Computed values

When interstitial chlorine in amorphous indium gallium oxide (In:Ga = 1:5) (Fermi level at the conduction band edge, relative to ½Cl2) is calculated with HISS (remark: a learned potential made the glass; not checked against measurements), the standard deviation of the formation energy over sites, charge state -1 is 0.47 eV. When interstitial hydrogen in amorphous indium magnesium zinc oxide (In:Mg:Zn = 3:1:2) (Fermi level at the conduction band edge, relative to ½H2) is calculated with HSE06 hybrid DFT (remark: a learned potential made the glass; not checked against measurements), the standard deviation of the formation energy over sites, charge state +1 is 0.25 eV and the RMS deviation of the formation energy from its site average (q = -1, q = -1 limited to hydride configurations) is 0.32 eV. We ran HISS on substitutional Cl on the O site in amorphous Ga-Zn-O (Ga:Zn = 1:1) (Fermi energy set to the CBM, with respect to ½Cl2 and ½O2) (remark: a learned potential made the glass; not checked against measurements) and found that its standard deviation of the formation energy over sites, charge state +1 is 0.34 eV. When H_O (one H on an O site) in amorphous In-Ga-Mg oxide with In:Ga:Mg = 1:1:1 (Fermi energy set to the CBM, with respect to ½O2 and ½H2) is calculated with HISS (remark: a learned potential made the glass; not checked against measurements), the standard deviation of the formation energy over sites, charge state +1 is 0.51 eV.